Simulation summary

Calculations on Zn4Pd2GaAl (P-6m2) with r2SCAN-L yield a density of states within about 0.2 eV of the Fermi level of 0.235 states/eV per atom. With vdW-DF2, we obtain for monoclinic SbSBr (C2/m, No. 12) (P = 8 GPa) (remark: without LO-TO splitting) a highest zone-center phonon of 314 cm-1. With mTASK, we obtain for cubic LiAlC (F-43m, No. 216) a hole mass (harmonic mean over directions) of 0.422 m_e. With r2SCAN+D3(BJ), we obtain for orthorhombic AgSbSn (Pmc21, No. 26) a density of states within about 0.4 eV of the Fermi level of 0.384 states/eV per atom.